| crystal | case | theory | remark | result |
|---|---|---|---|---|
| isolated Ga⁰–Rh⁰ atom pair | b = 0 trajectory on the lowest electronic state found, as a function of relative translational energy | scalar-relativistic MP2 | not checked against measurements; far from CCSD(T), as second order isn't enough | internuclear separation at closest approach for E = 1 eV 1.677 Å; internuclear separation at closest approach for E = 3 eV 1.622 Å; internuclear separation at closest approach for E = 10 eV 1.496 Å |
| isolated Ge⁰–Xe⁰ atom pair | b = 0 trajectory on the lowest electronic state found, as a function of relative translational energy | scalar-relativistic ωB97M-V | not checked against measurements | internuclear separation at closest approach for E = 1 eV 2.385 Å; internuclear separation at closest approach for E = 3 eV 2.126 Å; internuclear separation at closest approach for E = 10 eV 1.809 Å; internuclear separation at closest approach for E = 30 eV 1.507 Å; internuclear separation at closest approach for E = 100 eV 1.176 Å; internuclear separation at closest approach for E = 300 eV 0.911 Å |
| isolated Al⁰–Cr⁰ atom pair | b = 0 trajectory on the lowest electronic state found, as a function of relative translational energy | scalar-relativistic CCSD(T) | not checked against measurements | internuclear separation at closest approach for E = 1 eV 1.931 Å; internuclear separation at closest approach for E = 3 eV 1.744 Å; internuclear separation at closest approach for E = 300 eV 0.656 Å; internuclear separation at closest approach for E = 1000 eV 0.4325 Å; internuclear separation at closest approach for E = 3000 eV 0.2832 Å |
| isolated Lu⁰–Os⁰ atom pair | b = 0 trajectory on the lowest electronic state found, as a function of relative translational energy | scalar-relativistic r²SCAN | not checked against measurements; lacks spin-orbit coupling, which matters here | internuclear separation at closest approach for E = 1 eV 1.757 Å; internuclear separation at closest approach for E = 3 eV 1.695 Å; internuclear separation at closest approach for E = 10 eV 1.566 Å; internuclear separation at closest approach for E = 30 eV 1.401 Å; internuclear separation at closest approach for E = 100 eV 1.182 Å |
| isolated Te⁰–W⁰ atom pair | b = 0 trajectory on the lowest electronic state found, as a function of relative translational energy | scalar-relativistic Hartree-Fock | not checked against measurements | internuclear separation at closest approach for E = 1000 eV 0.749 Å; internuclear separation at closest approach for E = 3000 eV 0.552 Å |
| an isolated pair of neutral S and Lu atoms | lowest electronic state found, head-on collision, by centre-of-mass energy | scalar-relativistic r²SCAN | not checked against measurements | internuclear separation at closest approach for E = 1 eV 1.700 Å; internuclear separation at closest approach for E = 3 eV 1.648 Å; internuclear separation at closest approach for E = 10 eV 1.516 Å; internuclear separation at closest approach for E = 30 eV 1.309 Å; internuclear separation at closest approach for E = 100 eV 1.040 Å; internuclear separation at closest approach for E = 300 eV 0.806 Å |
| isolated Cl⁰–Au⁰ atom pair | b = 0 trajectory on the lowest electronic state found, as a function of relative translational energy | scalar-relativistic Hartree-Fock | not checked against measurements | internuclear separation at closest approach for E = 1 eV 1.838 Å; internuclear separation at closest approach for E = 3 eV 1.745 Å; internuclear separation at closest approach for E = 10 eV 1.567 Å; internuclear separation at closest approach for E = 30 eV 1.347 Å; internuclear separation at closest approach for E = 100 eV 1.077 Å; internuclear separation at closest approach for E = 300 eV 0.845 Å |
| an isolated pair of neutral Mn and Ge atoms | lowest electronic state found, head-on collision, by centre-of-mass energy | scalar-relativistic CCSD(T) | not checked against measurements; less sure, as one determinant describes the pair poorly | internuclear separation at closest approach for E = 100 eV 1.003 Å |
| isolated Au⁰–Pb⁰ atom pair | b = 0 trajectory on the lowest electronic state found, as a function of relative translational energy | scalar-relativistic PBE0 | not checked against measurements; lacks spin-orbit coupling, which matters here | internuclear separation at closest approach for E = 1 eV 2.055 Å; internuclear separation at closest approach for E = 3 eV 1.970 Å; internuclear separation at closest approach for E = 10 eV 1.803 Å; internuclear separation at closest approach for E = 30 eV 1.591 Å; internuclear separation at closest approach for E = 100 eV 1.322 Å |
| an isolated pair of neutral P and Ag atoms | lowest electronic state found, head-on collision, by centre-of-mass energy | scalar-relativistic r²SCAN | not checked against measurements | internuclear separation at closest approach for E = 1 eV 1.774 Å; internuclear separation at closest approach for E = 3 eV 1.675 Å; internuclear separation at closest approach for E = 10 eV 1.488 Å; internuclear separation at closest approach for E = 30 eV 1.264 Å; internuclear separation at closest approach for E = 100 eV 1.008 Å; internuclear separation at closest approach for E = 300 eV 0.788 Å |
| isolated Fe⁰–Se⁰ atom pair | b = 0 trajectory on the lowest electronic state found, as a function of relative translational energy | scalar-relativistic Hartree-Fock | not checked against measurements | internuclear separation at closest approach for E = 1 eV 1.872 Å; internuclear separation at closest approach for E = 3 eV 1.754 Å; internuclear separation at closest approach for E = 10 eV 1.533 Å; internuclear separation at closest approach for E = 30 eV 1.293 Å; internuclear separation at closest approach for E = 100 eV 1.020 Å; internuclear separation at closest approach for E = 300 eV 0.792 Å |
| isolated Xe⁰–Pb⁰ atom pair | b = 0 trajectory on the lowest electronic state found, as a function of relative translational energy | scalar-relativistic LDA | not checked against measurements | internuclear separation at closest approach for E = 300 eV 1.058 Å; internuclear separation at closest approach for E = 1000 eV 0.791 Å; internuclear separation at closest approach for E = 3000 eV 0.579 Å |